Computed values

| Formula | Case | Functional | Remark | Quadrupole coupling C_Q of ¹⁷O [MHz] |
|---|---|---|---|---|
| low-density a-InGaZnO4 model with ρ = 4.75 g·cm⁻³ | O atom (bonded to 1 In, 1 Ga and 1 Zn at 1.86 to 2.09 Å), defect-free, quenched sample 8 | LAK on r2SCAN geometries | such values missed their lab check; a learned potential made the glass | 4.63 |